Calculated properties

crystal & space group & theory & remark & result \\
\hline
trigonal PbSmInBr$_6$ & P$\bar{3}$1c, trigonal & DFT-HSE06 & 4f levels left out & theoretical smallest direct gap 3.78 eV \\
triclinic C$_{10}$H$_{10}$N$_5$O$_6$V & P$\bar{1}$, triclinic & r²SCAN+rVV10 & - & theoretical smallest direct gap 2.82 eV \\
monoclinic NaCa$_2$YBr$_8$ & P2/m, monoclinic & DFT-HSE06 & - & theoretical smallest direct gap 5.24 eV; theoretical E$_{gap}$ with SO coupling 5.13 eV \\
AgZrCl5 & C2/c & DFT-HSE06 & - & theoretical smallest direct gap 3.73 eV; theoretical E$_{gap}$ with SO coupling 3.69 eV \\
MgAuF5 & P-1 & DFT-r2SCAN & - & theoretical smallest direct gap 2.84 eV; theoretical E$_{gap}$ with SO coupling 2.74 eV \\
triclinic Ba$_2$Mg$_7$F$_{18}$ & P$\bar{1}$, triclinic & DFT-HSE06 & - & theoretical smallest direct gap 9.63 eV; theoretical E$_{gap}$ with SO coupling 9.62 eV \\
rhombohedral TlPbF$_3$ & R3c, rhombohedral & DFT-HSE06 & - & theoretical smallest direct gap 4.89 eV; theoretical E$_{gap}$ with SO coupling 4.41 eV; theoretical smallest direct gap including spin–orbit coupling (SOC) 4.59 eV \\
Cu2MgSe2 & R-3m & DFT-r2SCAN & - & theoretical smallest direct gap 0.76 eV \\
RbThBS4 & P21/m & DFT-HSE06 & - & theoretical smallest direct gap 3.39 eV; theoretical E$_{gap}$ with SO coupling 3.17 eV; theoretical smallest direct gap including spin–orbit coupling (SOC) 3.38 eV \\
monoclinic K$_3$VO$_2$S$_2$ & P2$_1$/c, monoclinic & DFT-HSE06 & - & theoretical smallest direct gap 3.42 eV; theoretical E$_{gap}$ with SO coupling 3.41 eV \\
tetragonal K$_2$FeGeO$_4$ & I$\bar{4}$, tetragonal & DFT-HSE06 & - & theoretical smallest direct gap 2.82 eV \\
trigonal Cs$_3$BaCd$_2$Cl$_9$ & P$\bar{3}$m1, trigonal & DFT-HSE06 & - & theoretical smallest direct gap 4.63 eV; theoretical E$_{gap}$ with SO coupling 4.61 eV \\
triclinic CsMnSeBr$_6$ & P1, triclinic & DFT-HSE06 & - & theoretical smallest direct gap 1.16 eV \\
monoclinic CoIrAs$_6$ & C2/m, monoclinic & DFT-HSE06 & - & theoretical smallest direct gap 0.34 eV; theoretical E$_{gap}$ with SO coupling 0.36 eV; theoretical smallest direct gap including spin–orbit coupling (SOC) 0.36 eV \\
monoclinic Ag$_3$CuCl$_8$ & C2/m, monoclinic & DFT-HSE06 & - & theoretical smallest direct gap 1.53 eV \\
triclinic C$_{13}$H$_{14}$N$_2$ & P$\bar{1}$, triclinic & DFT-HSE06 & - & theoretical smallest direct gap 3.88 eV; theoretical E$_{gap}$ with SO coupling 3.88 eV \\